DFT results

According to r²SCAN, ZnCu$_2$Ca$_6$ [Immm] has a number of electrons in occupied 3d states per Cu atom of 9.9, a band center ε_3d − E$_F$ of occupied Cu states of -3.04 eV, a number of electrons in occupied 3d states per Zn atom of 10 and a band center ε_3d − E$_F$ of occupied Zn states of -7.05 eV.
At the r²SCAN level, AuZnAg$_2$F$_6$ [P$\bar{1}$] shows a number of electrons in occupied 2p states per F atom of 5.7 and an occupied F 2p band center relative to the valence band maximum of -4.11 eV.
According to r²SCAN, InCu$_2$Yb$_2$ [P4/mbm] has a number of electrons in occupied 5s states per In atom of 1.0, a band center ε_5s − E$_F$ of occupied In states of -5.69 eV, a number of electrons in occupied 5p states per In atom of 2.2 and a band center ε_5p − E$_F$ of occupied In states of -2.11 eV.
According to r²SCAN, Mo$_3$W$_4$ [I4/mmm] has a number of electrons in occupied 5d states per W atom of 4.9, a band center ε_5d − E$_F$ of occupied W states of -3.19 eV, a number of electrons in occupied 4d states per Mo atom of 5.2 and a band center ε_4d − E$_F$ of occupied Mo states of -3.07 eV.
At the r2SCAN+rVV10 level, K2U2VSe6 [C2/m] shows a number of electrons in occupied 3p states per K atom of 6.0, an occupied K 3p band center relative to the valence band maximum of -14.54 eV, a number of electrons in occupied 6d states per U atom of 2.4, a number of electrons in occupied 5f states per U atom of 2.9, an occupied U 5f band center relative to the valence band maximum of -0.97 eV and a number of electrons in occupied 3d states per V atom of 3.7.
According to r²SCAN, Gd$_4$Sr$_3$O$_9$ [R3] has a number of electrons in occupied 5d states per Gd atom of 1.3, an occupied Gd 5d band center relative to the valence band maximum of -2.01 eV, a number of electrons in occupied 4f states per Gd atom of 7.1, an occupied Gd 4f band center relative to the valence band maximum of -1.98 eV, a number of electrons in occupied 2p states per O atom of 5.0 and an occupied O 2p band center relative to the valence band maximum of -1.43 eV.
At the r²SCAN level, GaMnY [Pnma] shows a number of electrons in occupied 4d states per Y atom of 2.1, a band center ε_4d − E$_F$ of occupied Y states of -2.01 eV, a number of electrons in occupied 3d states per Mn atom of 5.4, a band center ε_3d − E$_F$ of occupied Mn states of -3.38 eV, a number of electrons in occupied 4s states per Ga atom of 1.2 and a band center ε_4s − E$_F$ of occupied Ga states of -6.59 eV.
At the r²SCAN level, PrNiB4 [I4/mmm] shows a number of electrons in occupied 5d states per Pr atom of 2.0, a band center ε_5d − E$_F$ of occupied Pr states of -3.83 eV, a number of electrons in occupied 3d states per Ni atom of 8.7, a band center ε_3d − E$_F$ of occupied Ni states of -2.57 eV, a number of electrons in occupied 2p states per B atom of 2.5 and a band center ε_2p − E$_F$ of occupied B states of -4.57 eV.